triclinic CuC₄N₁₀H₁₀Br₂ [P1̄, No. 2] was studied in r2SCAN+rVV10, where its mean Bader charge (Cu) equals 1.01 e, its mean Bader charge (C) equals 0.93 e, its mean Bader charge (N) equals -0.60 e, its mean Bader charge (H) equals 0.24 e and its mean Bader charge (Br) equals -0.58 e.
MnFePtAl [F-43m] was studied in r2SCAN meta-GGA, where its mean Bader charge (Mn) equals 0.73 e, its mean Bader charge (Fe) equals -0.21 e, its mean Bader charge (Pt) equals -2.40 e and its mean Bader charge (Al) equals 1.87 e.
Within r2SCAN meta-GGA, tetragonal La₂Ni₃RhSb₄ [P4̄m2, No. 115] is found to have a mean Bader charge (La) of 1.55 e, a mean Bader charge (Ni) of -0.39 e, a mean Bader charge (Rh) of -0.82 e and a mean Bader charge (Sb) of -0.28 e.
Within r2SCAN meta-GGA, VMn2Ru [F-43m] is found to have a mean Bader charge (V) of 0.90 e, a mean Bader charge (Mn) of 0.22 e and a mean Bader charge (Ru) of -1.35 e.